First-principles data

We ran PBEsol ΔSCF on r2SCAN+rVV10 geometries on a Ge atom (in GeH; bonded to H, and to 3 Pd of the surface) of reacted GeH4 (split into GeH (on Pd) and 3 × H (on Pd)) on clean (111) surface of palladium (adsorbate coverage of 0.95 per nm²) (remark: not checked against measurements; a 3p hole stands in for the 3d one; other products may be lower) and found that its core-level Ge 3d5/2 binding-energy shift (relative to Ge bonded to 4 H in gaseous GeH4, after adding the adsorbate-free surface's work function) is -2.17 eV.

We ran r2SCAN ΔSCF on r2SCAN+rVV10 geometries on a Ge atom (in F2Ge; bonded to 2 F, and to 2 O of the surface) of the adsorbed product of the step O-H* + O-GeF3* → (O)2GeF2* + HF (earlier: GeF4 binds at O-H and loses F as HF) on amorphous SiO2 with 4.1 OH per nm² (coverage 0.69 per nm²) (remark: not checked against measurements; one small patch, and a learned potential made the glass; the surface is metastable, as it has a lower form; a 3p hole stands in for the 3d one; the product may have lower forms) and found that its core-level Ge 3d5/2 binding-energy shift (relative to Ge bonded to 4 F in gaseous GeF4) is -1.63 eV, its initial-state part of the Ge 3d5/2 shift (relative to Ge bonded to 4 F in gaseous GeF4) is -0.35 eV and its final-state (screening) part of the Ge 3d5/2 shift (relative to Ge bonded to 4 F in gaseous GeF4) is -1.28 eV.